First-principles data

Ba2YCu3O7 (Pmmm) | B3LYP | net magnetic moment μ: 0.00 μB/atom